Computed values

At the PBEsol ΔSCF on r2SCAN+rVV10 geometries level, an F atom (bonded to W; one of 6 alike) of intact adsorbed WF6 on non-crystalline Si3N4 with 4.3 F and 4.3 NH terminations per nm² (θ = 0.86 nm⁻²) (remark: not checked against measurements; one small patch, and a learned potential made the glass; the surface is metastable, as it has a lower form; at best metastable, as a reacted form is lower; less sure, as electrons probably drifted into a level that the hole pulls down) shows a F 1s binding energy shift relative to F bonded to W in gas-phase WF6 of -2.95 eV.

According to PBEsol ΔSCF on r2SCAN+rVV10 geometries, an F atom (bonded to B, and to Ga of the surface) of intact adsorbed BF3 on bare GaN(10-10) surface (θ = 1.01 nm⁻²) (remark: not checked against measurements; partly dissociated, with a bond stretched by over 18%) has a F 1s binding energy shift relative to F bonded to B in gas-phase BF3 of -4.02 eV.